First-principles data

When CaO in the rock-salt structure with Ba occupying 8 of the 16 Ca sites in the cell (single stress-free SQS cell, P1, axes a_pc ≤ b_pc ≤ c_pc) is calculated with r2SCAN+rVV10 (remark: not checked against measurements; includes local shifts around the defects), the mean Ca polar displacement ⟨u_a⟩ is 0.070 Å, the average polar displacement of Ca along b is 0.068 Å, the mean Ca polar displacement ⟨u_c⟩ is 0.124 Å and the ionic dipole moment per unit volume from formal charges is 15.0 μC/cm².